Simulation summary

Within RPBE, the neutral nitrogen vacancy (V_N) (site 3 of 4) in AlBN2 (space group Cm) (under -0.5% of biaxial strain in the (001) plane (on the ordered crystal's own axes), 32-atom cell, from the pure elements) (remark: doubtful: it includes the strain energy of another functional's geometry) is found to have a formation energy of 5.18 eV.
Neutral carbon on the germanium site (C_Ge) in Si2CGe (space group R3m) (28-atom cell, from the pure elements) was studied in LDA (remark: doubtful: it includes the strain energy of another functional's geometry), where its formation energy equals 4.77 eV.
Within PET-MAD-S 1.6 (machine-learned potential), a neutral Al-on-Ga antisite in In2Ga2Al3P7 (space group I-4m2) (28-atom cell, from the pure elements) is found to have a formation energy of -0.43 eV.
Within PBEsol, the neutral silicon vacancy (V_Si) (site 6 of 9) in Si9C (space group R3m) (40-atom cell, C-rich) is found to have a formation energy of 2.77 eV.
Neutral antimony on the gallium site (Sb_Ga) in zinc-blende GaSb (32-atom cell, Sb-rich) was studied in PBEsol (remark: doubtful), where its formation energy equals 1.35 eV.
Within PBEsol, the neutral carbon vacancy (V_C) (site 4 of 4) in C4Si (space group R-3m) (70-atom cell, C-rich) is found to have a formation energy of 4.18 eV.
Within MACE-MPA-0+D3(BJ) (machine-learned potential), a neutral N vacancy (site 2 of 3) in Sc3InN4 (space group Pmmm) (32-atom cell, from the pure elements) is found to have a formation energy of 2.52 eV.
Within PET-OMAD-S (machine-learned potential), a neutral Hg vacancy in Na2HgSn (space group F-43m) (32-atom cell, from the pure elements) is found to have a formation energy of 1.07 eV.
The neutral aluminum vacancy (V_Al) (next to 6 Al and 4 Ni) in Al10Ni3Rh2 (space group P4/mmm) (30-atom cell, from the pure elements) was studied in PBE (remark: doubtful: it includes the strain energy of another functional's geometry), where its formation energy equals 1.28 eV.
The neutral antimony vacancy (V_Sb) in Mg3Sb2 (space group C2/m) (under -2% of biaxial strain in the (10-10) plane, 30-atom cell, Mg-rich) was studied in r2SCAN+D3(BJ) (remark: doubtful: it includes the strain energy of another functional's geometry), where its formation energy equals 1.79 eV.
Within PBE+D3(BJ), neutral chlorine on the iodine site (Cl_I) in ordered CdI1.5Cl0.5 (space group R-3m) (24-atom cell, from the pure elements) is found to have a formation energy of -0.44 eV.
Neutral tantalum on the titanium site (Ta_Ti) in NbTaTiN3 (space group Pmm2) (24-atom cell, from the pure elements) was studied in PET-MAD-S 1.6 (machine-learned potential), where its formation energy equals 0.80 eV.